Calculated properties

tetragonal Sr2Nb5O9 (P4/mmm) by r²SCAN => lowest optical phonon frequency at Γ 67 cm-1, maximum phonon frequency ω_max at the Gamma point (no NAC) 703 cm-1
orthorhombic BaAu2SiSe4 (I222) by r2SCAN+rVV10 => lowest optical phonon frequency at Γ 28 cm-1, highest Γ-point phonon frequency including LO–TO splitting 421 cm-1, highest principal value of the static permittivity tensor ε(0) 14.6
tetragonal Mg3MnTe4 (P-4m2) by r²SCAN => lowest optical phonon frequency at Γ 44 cm-1
TlAlTe2 (I4/mcm) by r2SCAN+rVV10 => lowest optical phonon frequency at Γ 23 cm-1, highest Γ-point phonon frequency including LO–TO splitting 342 cm-1, highest principal value of the static permittivity tensor ε(0) 40.5
orthorhombic Gd3CuO6 (Cmmm) by r2SCAN+U => lowest optical phonon frequency at Γ -55 cm-1
InSbTe3 (R3m) by r2SCAN+rVV10 => lowest optical phonon frequency at Γ 10 cm-1, highest Γ-point phonon frequency including LO–TO splitting 205 cm-1, mean polar phonon frequency 14 cm-1
triclinic Li2NiW2O8 (P-1) by r2SCAN+U => lowest optical phonon frequency at Γ 113 cm-1
cubic Na3SbS3 (P2_13) by r2SCAN+rVV10 => lowest optical phonon frequency at Γ 58 cm-1, highest Γ-point phonon frequency including LO–TO splitting 356 cm-1, mean polar phonon frequency 136 cm-1
Li4FeSi2O7 (Cc) by r2SCAN+U => lowest optical phonon frequency at Γ 100 cm-1
orthorhombic NaErTi2O6 (Pmc2_1) by r2SCAN+rVV10 => lowest optical phonon frequency at Γ 115 cm-1, highest Γ-point phonon frequency including LO–TO splitting 872 cm-1, mean polar phonon frequency 198 cm-1
monoclinic In2V2O7 (C2/m) by r2SCAN+U => lowest optical phonon frequency at Γ 121 cm-1
tetradymite Bi2Te2S by r2SCAN+D4 => lowest optical phonon frequency at Γ 35 cm-1, highest Γ-point phonon frequency including LO–TO splitting 228 cm-1, total (electronic + ionic) dielectric constant normal to the layers 15.06